## tetragonal CuZr (110) surface in P4/nmm
r²SCAN results
work function: 4.07 eV